{"compound": "Ga8TeSe7", "space_group": "P3m1", "method": "B3LYP+SOC", "computed band gap [eV]": 1.40}
{"compound": "FeCoS2", "space_group": "P-4m2", "method": "rVV10", "density of states within about 0.2 eV of the Fermi level [states/eV per atom]": 0.455, "mean Fermi velocity [10⁵ m/s]": 3.565, "shear modulus (Hill average) [GPa]": 32.88, "Young's modulus (Hill average) [GPa]": 82.38, "elastic constant C11 [GPa]": 180.2, "elastic constant C12 [GPa]": 80.06}
{"compound": "MoPd3", "space_group": "I4/mmm", "method": "r²SCAN", "density of states within about 0.2 eV of the Fermi level [states/eV per atom]": 0.709, "mean Fermi velocity [10⁵ m/s]": 4.013, "shear modulus (Hill average) [GPa]": 95.23, "Young's modulus (Hill average) [GPa]": 251.2, "elastic constant C11 [GPa]": 311.5, "elastic constant C12 [GPa]": 206.7}
{"compound": "Ti2Cu3Ga", "space_group": "P4/mmm", "system": "lattice fixed to that of Ti2Ru3Ga", "method": "r2SCAN+SOC", "magnetic moment [μB/atom]": 0.26}
{"compound": "Ti2TaC3", "space_group": "P-3m1", "method": "RPA@r2SCAN", "remark": "doubtful: it includes the strain energy of another functional's geometry", "formation energy [eV/atom]": -0.90}
{"compound": "NaK2I3", "space_group": "I4/mmm", "method": "r²SCAN", "lowest optical phonon at the zone centre (negative if imaginary) [cm⁻¹]": 28.27, "mean electronic relative permittivity": 2.849, "long-wavelength refractive index (mean over directions)": 1.688, "birefringence (extraordinary less ordinary index)": -0.002}
{"compound": "La3SnO", "space_group": "Pm-3m", "method": "r²SCAN", "volume [Å³/atom]": 25.9}
{"compound": "stannite Cu2CdSnTe4", "method": "r2SCANh", "computed smallest direct gap [eV]": 0.710}
{"compound": "fluorite-type LuH2", "system": "under +4.5% shear between [001] and [110]", "method": "rSCAN", "density of states within about 0.2 eV of the Fermi level [states/eV per atom]": 0.181, "mean Fermi velocity [10⁵ m/s]": 7.666, "energy relative to the unstrained cell [meV/atom]": 5.559, "shear stress [GPa]": 3.832}
{"compound": "Eu4Sb2O", "space_group": "I4/mmm", "method": "PBEsol", "magnetic moment [μB/atom]": 4.00}
{"compound": "LiScCu4", "space_group": "F-43m", "method": "PET-OMAD-S (machine-learned potential)", "shear modulus (Hill average) [GPa]": 44.18, "Young's modulus (Hill average) [GPa]": 115.5, "elastic constant C11 [GPa]": 145.1, "elastic constant C12 [GPa]": 77.02, "elastic constant C44 [GPa]": 52.61, "Poisson's ratio (Hill average)": 0.307}
{"compound": "Hf6PtAl2", "space_group": "P-62m", "system": "pressurized to 4 GPa", "method": "PBEsol", "density of states within about 0.2 eV of the Fermi level [states/eV per atom]": 0.841}